Computed values

Within PBEsol, tantalum at the titanium position in titanium disilicide in P3212 (site fraction 1/9) is found to have a density of states within about 0.4 eV of the Fermi level of 0.383 states/eV per atom.